First-principles data

According to transition-state theory on r2SCAN+rVV10, tetrakis(dimethylamido)hafnium adsorbed on a full inhibitor layer of imidazole (bound by imidazole → C3H3N2* + ½ H2; 6.1 per nm²), less one molecule per cell, on bare (110) face of tungsten (1.48 nm² periodic slab model) (remark: not checked against measurements; the inhibitors move aside, over an unknown barrier; with estimated vibrations) has a molecular desorption activation energy from the local Arrhenius slope at 250 °C of 1.09 eV, a log10 of the desorption prefactor of the molecularly adsorbed species in s⁻¹ at 250 °C of 19.1, a log10[k_des,mol (s⁻¹)] at 150 °C of 6.1, a log10[k_des,mol (s⁻¹)] at 250 °C of 8.6 and a log10[k_des,mol (s⁻¹)] at 350 °C of 10.3.

At the transition-state theory on ωB97M-V//r2SCAN+rVV10 level, tetrakis(dimethylamido)hafnium adsorbed on a full inhibitor layer of phenylphosphonic acid (bound by PhPO3H2 + OH* → PC6H5O3* + H* + H2O; 3.3 per nm²) on a-HfO2 with an OH site density of 6.7 sites/nm² (10 Pa gas pressure, 1.19 nm² cell) (remark: not checked against measurements; one patch of a glass that a learned potential made; with estimated vibrations) shows a log10 of the equilibrium site occupancy (fraction of sites) by the intact molecule at 250 °C, neglecting reactions of -4.8.

According to transition-state theory on ωB97M-V//r2SCAN+rVV10, (tert-butylimido)tris(dimethylamido)tantalum adsorbed on a full inhibitor layer of (dimethylamino)trimethylsilane (bound by SiMe3(NMe2) + H* → SiC3H9* + C2H7N; 2.8 per nm²), less one molecule per cell, on amorphous SiO2 with 4.1 OH per nm² (1.45 nm² cell, gas at 10 Pa) (remark: not checked against measurements; one patch of a glass that a learned potential made; the slab has a lower form; with estimated vibrations) has a log10 of the equilibrium site occupancy (fraction of sites) by the intact molecule at 250 °C, neglecting reactions of -8.4.

At the transition-state theory on rev-vdW-DF2//r2SCAN+rVV10 level, RuO4 adsorbed on a full inhibitor layer of diethyl sulfide (bound by Et2S → C2H5S* + C2H5*; 2.5 per nm²) on bare (0001) face of ruthenium (10 Pa gas pressure, 1.57 nm² cell) (remark: not checked against measurements; the adsorbed precursor has a lower state, perhaps behind a barrier; the inhibitors move aside, over an unknown barrier; with estimated vibrations) shows a log10 of the equilibrium site occupancy (fraction of sites) by the intact molecule at 250 °C, neglecting reactions of 0.0.